First-principles data

At the r2SCAN+D3(BJ) level, trigonal S₂Se₄Sn₂Zr [No. 156] (+2.4% uniaxial strain along [0001]) shows an energy relative to the unstrained cell of 1.165 meV/atom and a uniaxial stress, positive in tension of 0.597 GPa.
At the v2-sregTM level, tetragonal Cl₅K₂OW [No. 107] shows a density of states within about 0.2 eV of the Fermi level of 0.424 states/eV per atom.
At the DFT (r2SCAN) level, tetragonal Cl₂K [No. 139] shows a formation energy of -1.53 eV/atom.
At the LAK level, monoclinic O₈Ta₂W [No. 8] (remark: doubtful: it includes the strain energy of another functional's geometry) shows a formation energy of -2.92 eV/atom.
At the r2SCAN0 level, Al5PAs3Sb [Imm2] shows a calculated band gap of 2.62 eV.
According to r2SCAN+D3(BJ), rhombohedral Cs₃PS₃ [No. 160] (+1.5% uniaxial strain along [1-100], other dimensions held) has a calculated band gap of 2.76 eV.
At the DFT (PBEsol) level, Ag2CuTaTe4 [P-42m] shows a volume of 29.1 Å³/atom.
According to hybrid DFT (HSE06), CaCd2ZnSe4 [R3m] (at 4 GPa) has a lattice constant a of 4.203 Å, a lattice constant c of 42.23 Å, a density of 4.983 g/cm³, a mean distance to the nearest neighbour of 2.550 Å, a shortest distance from Se to its first shell of neighbours of 2.411 Å and a longest distance from Se to its first shell of neighbours of 2.800 Å.
According to WC, orthorhombic ordered In₀.₅Ga₀.₅As₀.₅P₀.₅ [No. 24] has a volume of 24.1 Å³/atom.
At the DFT (r2SCAN) level, hexagonal AgAlY [No. 189] shows a formation energy of -0.46 eV/atom.
At the hybrid DFT (HSE06) level, orthorhombic AuZn [No. 51] shows a calculated band gap of 0.00 eV. Experimentally, AuZn (CsCl type, Pm-3m) has a band gap of 0 eV (a metal, no gap).
At the HSE06+D3(BJ) level, triclinic NOSe₂ [No. 2] (at 2 GPa) shows a volume of 17.1 Å³/atom.
According to EAM (force field), tetragonal AgPtTi₂ [No. 123] has an elastic constant C44 of 58.51 GPa, a Poisson's ratio (Hill average) of 0.384, a longitudinal speed of sound in a polycrystal of 4.130 km/s, a transverse speed of sound in a polycrystal of 1.793 km/s and an elastic Debye temperature of 235.6 K.
According to hybrid DFT (HSE06), monoclinic BrCl₅Cs₂Pu [No. 8] has a largest spin moment on one atom of 4.262 μB.
At the PET-OMAD-S+D3(BJ) (machine-learned potential) level, HgZn2Se3 [Imm2] shows a volume of 23.5 Å³/atom.
According to HISS, TiCu2Al [Fm-3m] (-3% uniaxial strain along [110]) has a lowest optical phonon at the zone centre (negative if imaginary) of 147.8 cm⁻¹.
At the BEEF-vdW level, tetragonal AuPt₅ [No. 123] (-1.2% biaxial strain in the (001) plane) (remark: doubtful) shows an energy relative to the unstrained cell of 2.394 meV/atom.
At the HISS level, hexagonal KLiPRb [No. 186] (remark: doubtful: it relaxed to a cell whose proportions differ from the given one's by over 8%) shows a calculated band gap of 1.17 eV.
According to PET-OMat-S (machine-learned potential), monoclinic AlAs₃B₃Sb [No. 8] has a longitudinal speed of sound in a polycrystal of 6.181 km/s, a transverse speed of sound in a polycrystal of 3.743 km/s and an elastic Debye temperature of 474.2 K.
According to DFT (PBEsol), orthorhombic ordered HgS₀.₂₅Te₀.₇₅ [No. 25] (remark: metallic, and in good metals electrons carry most of the heat; the lattice part leaves out scattering by electrons, so may be too high) has a lowest optical phonon at the zone centre (negative if imaginary) of 16.84 cm⁻¹, a mean lattice thermal conductivity at 300 K of 0.662 W/(m K) and a mean lattice thermal conductivity at 300 K with a single isotope of each element of 0.663 W/(m K).
According to PET-OMAD-S (machine-learned potential), rhombohedral Sb₂Sc₃ [No. 166] has an elastic constant C44 of 42.48 GPa, a Poisson's ratio (Hill average) of 0.240, a longitudinal speed of sound in a polycrystal of 4.413 km/s, a transverse speed of sound in a polycrystal of 2.581 km/s and an elastic Debye temperature of 292.6 K.
At the WC level, Ba2HFBr2 [P-4m2] shows a hole mass (harmonic mean over directions) of 1.845 m_e.
According to vdW-DF-cx, tetragonal GeNbTi [No. 139] (on the lattice of NbNiGe) has a density of states within about 0.2 eV of the Fermi level of 0.757 states/eV per atom.
At the MACE-MPA-0+D3(BJ) (machine-learned potential) level, tetragonal ordered BeCd₀.₅Hg₀.₅Se₂ [No. 82] shows a lowest optical phonon at the zone centre (negative if imaginary) of 47.71 cm⁻¹.